First-principles data

## Cu₃PSe₃S (Cm), (20-1) facet
r²SCAN results
remark: may be polar
γ_surf: 0.37 J/m^2